Simulation summary

CsCuCoF6 (C2/c) | r²SCAN+U | magnetic moment per atom 0.00 μB per atom
tetragonal BiO4Rh (#109) | r²SCAN | magnetic moment per atom 0.00 μB per atom